With HSE06 hybrid DFT, we obtain for a silicon dangling bond back-bonded to three carbon atoms near the interface of Al2O3 with the (0001) face of 4H-SiC (0.9 Å into the 4H-SiC from interface 1, the Si face, (0001), of 4H-SiC against Al2O3, total charge -1, reaction: among the atoms of Si-H + H in a bond of the channel, a step that breaks C-H, Si-H, O-Al and Al-O and forms Si-C, Si-H, O-Al, Al-O, Al-H, Al-O, O-Al and Al-H) (remark: one path at one site in one model; not checked against measurements) an energy of the initial state relative to the neutral dangling bond alone, H2 in the gas and an electron at the conduction edge of 4H-SiC of 1.40 eV and an energy of the final state relative to the neutral dangling bond alone, H2 in the gas and an electron at the conduction edge of 4H-SiC of -1.05 eV.